Calculated properties

Calculations on K2Al2S3Te [C2] with HSE06 yield a me* of 0.30 m₀.

With PBEsol, we obtain for AlCdNO [Pmc2₁] a me* of 0.21 m₀.